First-principles data

* CoPSe (space group Pbca), (001) surface plane, 16.6 Å film: HSE12 calculated band gap 1.5 eV